formula; theory; remark; E_d (hopping, second easiest direction) [eV]
isolated Y atom adsorbed on the bare (101) facet of anatase TiO₂; r2SCAN+rVV10; "this method missed its lab check on barriers; a lower site may have been missed; the adatom is metastable, as it's lower once it enters or rearranges the surface; it may sink or react before it hops; the saddle lies beneath the surface"; 3.010